Computed values

r²SCAN+rVV10 predicts that TlBi5S8 (Cm) has a Tl 6s orbital occupancy per atom of 1.9, a normalized first moment of the occupied Tl 6s projected density of states about the VBM of -4.67 eV, a Tl 6p orbital occupancy per atom of 0.8, a Bi 6s orbital occupancy per atom of 2.0, a normalized first moment of the occupied Bi 6s projected density of states about the VBM of -9.94 eV and a Bi 6p orbital occupancy per atom of 2.2.

r²SCAN gives Zn4As2P (No. 227) a P 3p orbital occupancy per atom of 4.6 and a phosphorus 3p band centre (filled states only, Fermi level at zero) of -2.87 eV.

r²SCAN+U gives FeZn2TeO6 (No. 1) a Zn 3d orbital occupancy per atom of 9.9, a normalized first moment of the occupied Zn 3d projected density of states about the VBM of -5.80 eV, a Fe 3d orbital occupancy per atom of 6.2, a normalized first moment of the occupied Fe 3d projected density of states about the VBM of -3.35 eV, a Te 5s orbital occupancy per atom of 0.7 and a normalized first moment of the occupied Te 5s projected density of states about the VBM of -11.28 eV.

r²SCAN+rVV10 predicts that SrSn2Te3 (Pmc21) has a Sn 5s orbital occupancy per atom of 1.9, a normalized first moment of the occupied Sn 5s projected density of states about the VBM of -6.20 eV, a Sn 5p orbital occupancy per atom of 2.0, a Te 5s orbital occupancy per atom of 1.8, a normalized first moment of the occupied Te 5s projected density of states about the VBM of -11.09 eV and a Te 5p orbital occupancy per atom of 4.6.

r²SCAN predicts that CaLa2Cu3 (P4/mmm) has a La 5d orbital occupancy per atom of 2.5, a lanthanum 5d band centre (filled states only, Fermi level at zero) of -1.90 eV, a La 4f orbital occupancy per atom of 0.2, a lanthanum 4f band centre (filled states only, Fermi level at zero) of -1.50 eV, a Cu 3d orbital occupancy per atom of 9.7 and a copper 3d band centre (filled states only, Fermi level at zero) of -2.98 eV.

r²SCAN+rVV10 gives Pd2BaSb2 (No. 11) a Sb 5p orbital occupancy per atom of 3.7 and an antimony 5p band centre (filled states only, Fermi level at zero) of -3.09 eV.

r²SCAN predicts that Al8MgCa3 (No. 160) has an Al 3p orbital occupancy per atom of 2.5 and an aluminum 3p band centre (filled states only, Fermi level at zero) of -3.03 eV.

r²SCAN+rVV10 gives C16H17NO4 (P21) a C 2p orbital occupancy per atom of 2.8, a normalized first moment of the occupied C 2p projected density of states about the VBM of -4.38 eV, a H 1s orbital occupancy per atom of 0.6, a normalized first moment of the occupied H 1s projected density of states about the VBM of -5.59 eV, an O 2p orbital occupancy per atom of 4.7 and a normalized first moment of the occupied O 2p projected density of states about the VBM of -3.20 eV.